- Co2HfGe (space group Fm-3m, no. 225): r2SCAN second-order elastic constant C11 272 GPa, second-order elastic constant C12 148 GPa, second-order elastic constant C44 97.2 GPa
- KZn2(HPO4)(PO4) (space group P-1): r²SCAN shifted to the HSE06 gap absorption threshold for vertical transitions at α = 1 μm⁻¹ 6.87 eV, theoretical absorption onset energy minus bandgap 0.84 eV, absorption threshold for vertical transitions at α = 10 μm⁻¹ 7.50 eV, absorption coefficient at 589 nm from direct transitions 0.00 per μm, ideal solar cell efficiency η (thickness L = 0.5 μm, direct absorption) 0.0 %
- Ca4MgGa3 (space group P4/mmm, no. 123): r2SCAN plasma energy 4.88 eV, rms band velocity at the Fermi level 6.85 ×10⁵ m/s, bulk resistivity × electron mean free path 15.1 ×10⁻¹⁶ Ω m², smallest intraband plasma frequency 4.81 eV, max. plasma freq. 5.02 eV, ρλ product along the best axis 14.8 ×10⁻¹⁶ Ω m²
- Li3BiBr6 (space group C2, no. 5): r²SCAN+rVV10 ΔHf -1.36 eV/atom
- YbSbI6 (space group C2): HSE06 theoretical smallest valence-to-conduction band separation at the same k-point 0.89 eV
- Ni2IrZn6 (space group P-3m1): r2SCAN PDOS(EF) of nickel 3d orbitals per eV per atom of Ni 0.74, PDOS(EF) of iridium 5d orbitals per eV per atom of Ir 0.68, PDOS(EF) of zinc 3d orbitals per eV per atom of Zn 0.011
- Fe2Co3Ge (space group P-3m1, no. 164): r2SCAN ρλ product along the least favorable axis 20.0 ×10⁻¹⁶ Ω m², degree of spin polarization of the current 95 %
- fischesserite (Ag3AuSe2): r2SCAN second-order elastic constant C11 70.0 GPa, second-order elastic constant C12 50.3 GPa, second-order elastic constant C44 16.0 GPa
- Sr2ScRh4As3 (space group P-4m2): r2SCAN Vzz(Sr) 2.51 ×10²¹ V/m², electric field gradient asymmetry η at the strontium nucleus 0.25, modulus of the strontium nuclear quadrupole coupling e²Qq/h 18.5 MHz, highest NQR transition frequency for Sr 3.07 MHz, Vzz(Sc) 2.18 ×10²¹ V/m², electric field gradient asymmetry η at the scandium nucleus 0.00
- Cs3K2TlBr6 (space group C2/m, no. 12): HSE06 theoretical smallest valence-to-conduction band separation at the same k-point 4.72 eV, theoretical band gap in the presence of spin-orbit coupling 4.36 eV, theoretical direct gap Eg,dir with spin-orbit coupling included 4.44 eV
- CuAsO4 (space group C2/m): r²SCAN+rVV10 second-order elastic constant C46 -78.9 GPa
- Cs2K2HgBi2 (space group R-3m, no. 166): r²SCAN shifted to the HSE06 gap + spin-orbit coupling theoretical absorption onset energy minus bandgap 0.47 eV, absorption threshold for vertical transitions at α = 10 μm⁻¹ 1.70 eV, absorption coefficient at 589 nm from direct transitions 17 per μm, ideal solar cell efficiency η (thickness L = 0.5 μm, direct absorption) 17.8 %
- Na10CaSn12 (space group I-43m, no. 217): r2SCAN Sn 5s PDOS per atom integrated over occupied states 1.6, centroid of the occupied Sn 5s PDOS (E_VBM = 0) -6.48 eV, Sn 5p PDOS per atom integrated over occupied states 3.0, centroid of the occupied Sn 5p PDOS (E_VBM = 0) -1.57 eV
- KNaSe3 (space group Cmc21, no. 36): r²SCAN+rVV10 Se–Se nearest-neighbor distance 2.39 Å, nearest-neighbour bond length d(Na–Se) 2.99 Å, nearest-neighbour bond length d(K–Se) 3.24 Å
- Sr3GaSn3 (space group C2/m): r2SCAN DOS at EF 0.27 per eV per atom
- C15H9NO4S (space group P-1, no. 2): r2SCAN r2SCAN Eg w/o SOC 2.46 eV